Compound & Symmetry & Method & Result \\
\hline
Pd2InTe & P21/c & DFT-r2SCAN & resistivity times mean free path along worst axis 39.7 ×10⁻¹⁶ Ω m² \\
Sc5HfGa3 & P63/mcm & DFT-r2SCAN & resistivity times mean free path along worst axis 36.5 ×10⁻¹⁶ Ω m²; spin polarisation of current 9 % \\